First-principles data

At the RPBE + transition-state theory with a kT/h prefactor level, a regular Hf-O bond near the interface of amorphous HfO2 on amorphous In2O3 (2.0 Å into the amorphous HfO2 from interface 1, total charge 0, reaction: Hf-O + H2 → Hf-H + H-O) (remark: one path at one site in one model; may include a change elsewhere in the stack; not checked against measurements) shows a log10(k_f/s⁻¹) with zero-point energy correction at 125 °C of 2.1, a log10(k_f/s⁻¹) with zero-point energy correction at 400 °C of 6.7, a decadic logarithm of the ZPVE-corrected rate constant of the reverse reaction in s⁻¹ at 125 °C of 7.8 and a decadic logarithm of the ZPVE-corrected rate constant of the reverse reaction in s⁻¹ at 400 °C of 10.1. According to rev-vdW-DF2, adsorbed CH3CH2O on Ir(111) (remark: this method missed its lab check) has a ΔE_form with CH4, H2O and H2 gases as the energy reference of 1.48 eV. At the DFT-r2SCAN level, Ru_Ge in α-quartz GeO2 (P3121, no. 152) (remark: the spin is unsure) shows a local magnetic moment on the Ru atom in charge state +2, within its PAW sphere of 1.13 μ_B, a local magnetic moment on the Ru atom in charge state +1, within its PAW sphere of 0.61 μ_B, a local magnetic moment on the Ru atom in charge state -1, within its PAW sphere of 0.79 μ_B and a local magnetic moment on the Ru atom in charge state -2, within its PAW sphere of 1.44 μ_B. At the detailed balance with unit sticking on r2SCAN+rVV10//rev-vdW-DF2 level, AlH3(N(CH3)3) adsorbed on Rh(111) (remark: the same calculation in rev-vdW-DF2 missed its lab check on binding energies; the slab's lower magnetic state isn't used) shows a desorption rate constant at 200 °C, log10(k/s⁻¹) of -31.7, a desorption rate constant at 300 °C, log10(k/s⁻¹) of -23.3 and a desorption rate constant at 400 °C, log10(k/s⁻¹) of -17.4. According to rev-vdW-DF2, solid Cu2(C10H22N3)2 (C10H22N3 has SMILES CC(C)N=C([N-]C(C)C)NC(C)C) (molecular crystal, space group C2/c, 2 formula units per primitive cell) has a ⟨Cu–N⟩ of 1.874 angstrom, a mean bridged Cu-Cu distance of 2.420 Å, a shortest H···H contact between neighboring molecules of 2.15 angstrom, a minimum intermolecular C–H distance of 2.84 angstrom, a minimum intermolecular N–H distance of 2.93 angstrom and a minimum intermolecular Cu–C distance of 3.76 angstrom. According to DFT-PBEsol, the silicon adatom on the silicon-terminated (10-11) face of C40-phase VSi2 (lowest-energy surface reconstruction found within the (1×1) cell) (remark: not checked against measurements; uses lower magnetic states in which it wasn't relaxed; this form of the face wouldn't be stable in equilibrium) has an E_f,eff (300 °C, stoichiometric bulk reference) of 0.02 eV. According to ωB97X-D3(BJ), gaseous GaI3 (name: gallium triiodide) has a harm. freq. (mode 1/6, ascending) of 60 cm⁻¹, a harm. freq. (mode 2/6, ascending) of 61 cm⁻¹, a harm. freq. (mode 3/6, ascending) of 97 cm⁻¹, a harm. freq. (mode 4/6, ascending) of 173 cm⁻¹, a harm. freq. (mode 5/6, ascending) of 313 cm⁻¹ and a harm. freq. (mode 6/6, ascending) of 313 cm⁻¹. According to DFT-r2SCAN, an O atom (bonded to 3 Ga; 3.90 Å from the defect) at interstitial H (charge +1; as a hydroxyl; nearest metals Ga at 2.5 Å, Zn at 2.6 Å, Ga at 2.8 Å, Ga at 3.4 Å and Zn at 3.5 Å) in amorphous Ga-Zn oxide (Ga:Zn = 5:1) (remark: such values missed their lab check; a learned potential made the glass; includes a lasting rearrangement of the glass) has a nuclear quadrupole coupling constant C_Q of ¹⁷O of 5.85 MHz and a quadrupolar asymmetry parameter η_Q of 0.68. According to a collision-limit estimate on CCSD(T)//PBE0-D3(BJ), the gas-phase reaction Ru(CO)4 → Ru(CO)3 + CO (remark: not checked against measurements) has a common logarithm of an upper bound on the high-pressure-limit rate constant in s⁻¹ at 200 °C of 0.3, a common logarithm of an upper bound on the high-pressure-limit rate constant in s⁻¹ at 300 °C of 3.4 and a common logarithm of an upper bound on the high-pressure-limit rate constant in s⁻¹ at 400 °C of 5.6. At the DFT-r2SCAN level, an H atom (neighbours Zn at 1.68 Å (which has 3 O), Zn at 1.70 Å (3 O); nearest O at 2.22 and 2.37 Å; H at 2.27 Å) at an O vacancy holding two H (charge +1; as two H on metals; the missing O was bonded to 1 In and 3 Zn; nearest metals Zn at 1.8 Å, Zn at 1.9 Å, Zn at 2.1 Å, In at 2.6 Å and Ga at 3.2 Å) in amorphous InGaZnO_x (In/Ga/Zn molar ratio 1/1/4) (remark: a learned potential made the glass; this form is never the stable one in HSE06) shows a Fermi contact term of the ¹H hyperfine interaction of 550 MHz, a principal value of A(¹H) with the smallest magnitude of 548 MHz, a ¹H hyperfine coupling tensor principal component (intermediate in magnitude) of 550 MHz and a largest-magnitude principal value of the ¹H hyperfine tensor of 551 MHz. According to HSE06 ΔSCF on r2SCAN geometries, Si on Al's site in α-Al2O3 (R-3c) (charge -1, atom: O with 1 Si at 1.72 Å and 3 Al at 1.94 to 2.06 Å, 1.7 Å from the defect) (remark: such values missed their lab check) has a ΔE_B(O 1s) relative to the perfect crystal of 0.25 eV. At the r2SCAN+rVV10 level, the (011) surface of monoclinic (P21/c) Hf0.5Zr0.5O2 (bare, lowest termination found) (remark: not checked against measurements) shows a surface energy of 1.89 J/m².